Computed values

rev-vdW-DF2 predicts that Mo<sub>4</sub>STe<sub>7</sub> in P3m1 ((0001) in-plane biaxial strain of -1.2%) has a total energy per atom referenced to zero strain of 3.562 meV per atom and a mean in-plane stress σ<sub>∥</sub> (positive = tensile) of -1.940 GPa.
GGA-PBEsol predicts that HfTi<sub>3</sub>O<sub>8</sub> in C222 (uniaxial strain ε = +2.25% along [100]) has a total energy per atom referenced to zero strain of 2.888 meV per atom and a σ<sub>uniaxial</sub> (tensile > 0) of 3.568 GPa.
SevenNet-0 (machine-learned potential) predicts that EuScMn4P4 in P2/m (+0.8% uniaxial strain along [010]) has a total energy per atom referenced to zero strain of 0.336 meV per atom and a σ<sub>uniaxial</sub> (tensile > 0) of 0.844 GPa.
PET-MAD-S 1.6 (machine-learned potential) predicts that ZrTiSi<sub>4</sub> in C2/m ((100) in-plane biaxial strain of -0.8%) has a total energy per atom referenced to zero strain of 1.864 meV per atom and a mean in-plane stress σ<sub>∥</sub> (positive = tensile) of -2.430 GPa.